MACE-MPA-0 (machine-learned potential) run on Ge1 Hf1 O8 Si1 Sn1 in C2, No. 5 finished: average volume per atom = 19.3 A^3/atom
DFT (PBE) run on Br2 Cs1 K2 N2 O16 Rb1 in C222, No. 21 finished: average volume per atom = 18.0 A^3/atom
PBE+D3(BJ) run on BiSbTe2Se in R3m, sheet, 1 layer (remark: doubtful) finished: ionization potential = 5.53 eV
MACE-MPA-0 (machine-learned potential) run on InAl3N4 in P3m1, neutral O interstitial, 32-atom cell, from the pure elements finished: ΔEf = 0.60 eV